Calculated properties

At the level of a mean-field microkinetic model on optB88-vdW//rev-vdW-DF2 (worse than guessing on published processes), the NiCl2/NH3 thermal ALD process for Ni on Ni(111) (doses: 10 Pa for 2 s then 100 Pa for 10 s, with 5 s purges) (remark: this model missed its lab check; growth may be false or begin too cold, as the functionals may put it too far downhill; saturation is unsure, as dense layers rebuild the surface; no growth of Ni) shows a net Ni deposition per ALD cycle at 100 °C of 0.00 atoms/nm².